Simulation summary

When YScAu6 (space group C2/m) is calculated with r²SCAN, the width of the energy range where the principal components of Re ε differ in sign is 0.00 eV and the avg. Im ε_inter for λ from 800 to 2500 nm is 34.
When Mn3Fe (space group Immm) is calculated with r²SCAN, the width of the energy range where the principal components of Re ε differ in sign is 0.00 eV and the avg. Im ε_inter for λ from 800 to 2500 nm is 43.
We ran r²SCAN on CaScNi2Ga (space group Imm2) and found that its width of the energy range where the principal components of Re ε differ in sign is 0.00 eV and its avg. Im ε_inter for λ from 800 to 2500 nm is 28.
We ran r2SCAN+rVV10 on NiTh5Se4 (space group I4/m) and found that its width of the energy range where the principal components of Re ε differ in sign is 0.00 eV and its avg. Im ε_inter for λ from 800 to 2500 nm is 33.
We ran r²SCAN on Sc5Rh4Pt (space group P4/mmm) and found that its width of the energy range where the principal components of Re ε differ in sign is 0.00 eV and its avg. Im ε_inter for λ from 800 to 2500 nm is 36.
When Pt3In2Sn2 (space group C2/m) is calculated with r²SCAN, the width of the energy range where the principal components of Re ε differ in sign is 0.00 eV and the avg. Im ε_inter for λ from 800 to 2500 nm is 32.
When Mg2Pd4Cu2B (space group I4/mmm) is calculated with r²SCAN, the width of the energy range where the principal components of Re ε differ in sign is 0.00 eV and the avg. Im ε_inter for λ from 800 to 2500 nm is 33.
We ran r²SCAN on MnCo3 (space group Pmmn) and found that its width of the energy range where the principal components of Re ε differ in sign is 0.00 eV and its avg. Im ε_inter for λ from 800 to 2500 nm is 40.
We ran r²SCAN on YRhGe2 (space group R-3m) and found that its width of the energy range where the principal components of Re ε differ in sign is 0.00 eV and its avg. Im ε_inter for λ from 800 to 2500 nm is 26.
We ran r2SCAN+rVV10 on SrLa2MgN (space group P4/mmm) and found that its width of the energy range where the principal components of Re ε differ in sign is 0.00 eV and its avg. Im ε_inter for λ from 800 to 2500 nm is 23.
We ran r²SCAN on WFe2Ir (space group P4/mmm) and found that its width of the energy range where the principal components of Re ε differ in sign is 0.00 eV and its avg. Im ε_inter for λ from 800 to 2500 nm is 47.
When YRuCu (space group Imma) is calculated with r²SCAN, the width of the energy range where the principal components of Re ε differ in sign is 0.00 eV and the avg. Im ε_inter for λ from 800 to 2500 nm is 41.
When BaCaMg2In2 (space group P-3m1) is calculated with r²SCAN, the width of the energy range where the principal components of Re ε differ in sign is 0.00 eV and the avg. Im ε_inter for λ from 800 to 2500 nm is 26.
When Ca3YIn2 (space group Pmc2_1) is calculated with r²SCAN, the width of the energy range where the principal components of Re ε differ in sign is 0.00 eV and the avg. Im ε_inter for λ from 800 to 2500 nm is 32.
We ran r²SCAN on La3Pt4Zn2 (space group C2/m) and found that its width of the energy range where the principal components of Re ε differ in sign is 0.00 eV and its avg. Im ε_inter for λ from 800 to 2500 nm is 35.
When Mn2Fe4Ga2C (space group P4/mmm) is calculated with r²SCAN, the width of the energy range where the principal components of Re ε differ in sign is 0.00 eV and the avg. Im ε_inter for λ from 800 to 2500 nm is 31.
When SrCuIn (space group C2/m) is calculated with r²SCAN, the width of the energy range where the principal components of Re ε differ in sign is 0.00 eV and the avg. Im ε_inter for λ from 800 to 2500 nm is 31.
We ran r²SCAN on HfZr2Zn2 (space group P4/mbm) and found that its width of the energy range where the principal components of Re ε differ in sign is 0.00 eV and its avg. Im ε_inter for λ from 800 to 2500 nm is 31.
We ran r²SCAN on YIrZn (space group Cmcm) and found that its width of the energy range where the principal components of Re ε differ in sign is 0.00 eV and its avg. Im ε_inter for λ from 800 to 2500 nm is 33.
We ran r²SCAN on MgAuZn (space group P-62m) and found that its width of the energy range where the principal components of Re ε differ in sign is 0.00 eV and its avg. Im ε_inter for λ from 800 to 2500 nm is 74.
When Pd5Au7 (space group C2/m) is calculated with r²SCAN, the width of the energy range where the principal components of Re ε differ in sign is 0.00 eV and the avg. Im ε_inter for λ from 800 to 2500 nm is 32.
We ran r²SCAN on ScAg3Zn8 (space group P3m1) and found that its width of the energy range where the principal components of Re ε differ in sign is 0.00 eV and its avg. Im ε_inter for λ from 800 to 2500 nm is 53.
We ran r²SCAN on MgIn5Sn2 (space group Pbam) and found that its width of the energy range where the principal components of Re ε differ in sign is 0.00 eV and its avg. Im ε_inter for λ from 800 to 2500 nm is 80.
We ran r²SCAN on HfTa4Nb2 (space group Ama2) and found that its width of the energy range where the principal components of Re ε differ in sign is 0.00 eV and its avg. Im ε_inter for λ from 800 to 2500 nm is 74.
We ran r²SCAN on SrYPt2Zn2 (space group P-3m1) and found that its width of the energy range where the principal components of Re ε differ in sign is 0.00 eV and its avg. Im ε_inter for λ from 800 to 2500 nm is 20.
When NiAs-type MnBi is calculated with r²SCAN, the width of the energy range where the principal components of Re ε differ in sign is 0.00 eV and the avg. Im ε_inter for λ from 800 to 2500 nm is 24.
We ran r²SCAN on Sc2MgAu3 (space group P-3m1) and found that its width of the energy range where the principal components of Re ε differ in sign is 0.00 eV and its avg. Im ε_inter for λ from 800 to 2500 nm is 29.
When Ti5Mo (space group P4/mmm) is calculated with r²SCAN, the width of the energy range where the principal components of Re ε differ in sign is 0.00 eV and the avg. Im ε_inter for λ from 800 to 2500 nm is 45.
We ran r²SCAN on InGa14Al (space group Amm2) and found that its width of the energy range where the principal components of Re ε differ in sign is 0.00 eV and its avg. Im ε_inter for λ from 800 to 2500 nm is 70.
We ran r²SCAN on BaMgAg4In2 (space group R-3m) and found that its width of the energy range where the principal components of Re ε differ in sign is 0.00 eV and its avg. Im ε_inter for λ from 800 to 2500 nm is 34.
When MgRh2Zn6 (space group C2/m) is calculated with r²SCAN, the width of the energy range where the principal components of Re ε differ in sign is 0.00 eV and the avg. Im ε_inter for λ from 800 to 2500 nm is 34.
When Au4InSn5 (space group Immm) is calculated with r²SCAN, the width of the energy range where the principal components of Re ε differ in sign is 0.00 eV and the avg. Im ε_inter for λ from 800 to 2500 nm is 65.